Calculated properties

InGaS2 in R3m, rhombohedral, 2D sheet, 1-layer slab / rev-vdW-DF2 (remark: doubtful: it includes the strain energy of another functional's geometry) / E_form -0.60 eV atom⁻¹
Zn2HfO4 in Fd-3m, cubic / PBEsol / E_form -2.24 eV atom⁻¹